We ran PBEsol+SOC on Hf4CN3 in I4/mmm and found that its mean density of states in a window of roughly ±0.4 eV centred on E_F is 0.250 states/eV per atom.
We ran PBEsol on TiWO5 in #25 (remark: doubtful: the gap is so narrow that the bands may be crossed or inverted) and found that its theoretical E_g is 0.09 eV.